* α-cristobalite SiO2(101) with 4.9 single silanols per nm², band of the O-H stretch of weakly hydrogen-bonded OH bonded to Si (the lower in wavenumber of 2 such; one mode per cell) at the reacting site before the step O-H* + RuCp2 → O-Ru(C5H5)* + CpH, 1.6 nm² cell: rev-vdW-DF2 ⟨d⟩ of the stretching bonds 0.981 angstrom